Computed values

Q: What does MS0 give for a neutral vacant Al site (next to 2 As and 2 P) in Ga2Al2PAs3 [No. 8] (32-atom supercell, elemental reference states) (remark: doubtful: it includes the strain energy of another functional's geometry)?
A: The formation enthalpy is 5.10 eV.